Computed values

Crystal; Symmetry; System; Method; Remark; Result
Y6MnSn2; P-62m; (10-10) surface, t_film = 20.9 Å; GGA-PBEsol; -; workfunction 3.20 eV
YRuSi; P4/nmm; -; r²SCAN; -; atomic volume 19.2 Å³ per atom
Al; I4/mmm; Ir substitutional, doped with 1.56% iridium; r²SCAN; -; near-Fermi-level density of states (DOS, window half-width ≈ 0.4 eV) 0.343 states/eV per atom
TiNiAl5; P4/mmm; Pt substituting for Ni, 1 in 4; r²SCAN; -; "unit cell dimension a 4.079 Å; c 6.523 Å; mean distance between the dopant and its 8 nearest neighbours 2.509 Å; ΔV/V (per-atom volumes) 1.937 %"
Cs4RhO4; I4/m; (1 0 0) surface, t_film = 12.9 Å; WC; not the ground state; E_vac − E_VBM 1.15 eV
HfPdSb; Pnma; -; r2SCAN+SOC; -; near-Fermi-level density of states (DOS, window half-width ≈ 0.4 eV) 0.396 states/eV per atom
Fe2IrAl3; P4/mmm; (1 0 1) surface, t_film = 11.0 Å; PBEsol+DMFT; -; calculated energy gap 0.00 eV
TiSn4S5Se5; Cm; -; HSE03; -; calculated energy gap 0.76 eV
YAuAgAl; F-43m; (1 1 0) surface, t_film = 9.5 Å; GGA-PBEsol; -; specific surface energy 1.06 J/m^2
Ca2Ni; Pnma; -; MACE-MPA-0 (machine-learned potential); -; bulk elastic modulus 27 GPa
Cd2Zn2SSe3; Amm2; Bi substituting for Se (site 2 of 2), 1 in 12; LDA; doubtful: it includes the strain energy of another functional's geometry; substitution energy E_sub 2.62 eV
akimotoite (MgSiO3); R-3; Nb atom occupying a Si lattice site, 1 of 8 replaced; r²SCAN; -; "unit cell dimension a 4.813 Å; c 13.60 Å; mean distance between the dopant and its 6 nearest neighbours 2.020 Å; ΔV/V (per-atom volumes) 3.779 %"
Mo2RhNi; I4/mmm; (1 0 0) surface, t_film = 7.5 Å; r²SCAN; -; workfunction 4.36 eV
Pt3Al2; P63/mmc; (0001) surface, 19.4 Å film; r²SCAN; -; workfunction 4.80 eV
ordered Zr0.5Ti1.5N; Amm2; (0 1 0) surface, t_film = 3.5 Å; MACE-MPA-0 (machine-learned potential); -; specific surface energy 1.99 J/m^2
Mn4AlZn3; I4/mmm; -; r²SCAN; -; "near-Fermi-level density of states (DOS, window half-width ≈ 0.4 eV) 0.600 states/eV per atom; spin polarization near the Fermi level -42.96 %; largest atomic spin magnetic moment 3.483 μ_B; MnAl–MnZn mixing energy (P4/mmm endmembers as reference) 15.63 meV/atom"
MgIrP; P21/c; (0 1 0) surface, t_film = 7.7 Å; r²SCAN; -; specific surface energy 1.44 J/m^2
Mo3Ru2Ni; P-6m2; -; GGA-PBEsol; -; near-Fermi-level density of states (DOS, window half-width ≈ 0.4 eV) 0.887 states/eV per atom
Pt6AgIn; P4/mmm; neutral Pt-on-In antisite, 32-atom cell; TM; -; near-Fermi-level density of states (DOS, window half-width ≈ 0.4 eV) 0.891 states/eV per atom
EuHgGeSe4; Ama2; -; GGA-PBEsol; doubtful; largest atomic spin magnetic moment 6.783 μ_B
La5Sn3O; Fmmm; -; HSE; -; near-Fermi-level density of states (DOS, window half-width ≈ 0.4 eV) 0.588 states/eV per atom
HfS2Cl2; C2/m; -; MS2; -; electron effective mass m* 2.42 m0
MgCd2STe2; P3m1; (11-20) surface, 11.0 Å film; LDA; -; CBM depth below vacuum 4.19 eV
Ca2Cu4ZnGe3; P-4m2; neutral Ge on the Ca site, calculated in a cell of 30 atoms; r²SCAN; -; near-Fermi-level density of states (DOS, window half-width ≈ 0.4 eV) 0.376 states/eV per atom